Simulation summary

Compound & Space group & Functional & Remark & Result \\
\hline
YAg(110) deposited on copper(110), coincidence cell 4 & - & r²SCAN+rVV10 & - & interface separation energy 2.79 J/m²; minimum atom–atom distance between film and substrate 2.57 Å; contact potential difference Φ(YAg) − Φ(Cu) -1.11 eV \\
R-3m Bi3Se4(0001) on R-3 CaSnO3(0001) & - & r²SCAN+rVV10 with HSE06 band edges & this method failed a lab check: a barrier's change between two metals on one substrate & φ$_{Bn}$ 3.32 eV; φ$_{Bp}$ 1.48 eV \\
P63/mmc InGaO3(0001) on Cmc21 Si2N2O(100) & - & r²SCAN+rVV10 & - & minimum atom–atom distance between film and substrate 1.69 Å \\
NaCdAlF$_{6}$ & Pnma & r2SCAN & - & heat of formation -3.24 eV per atom \\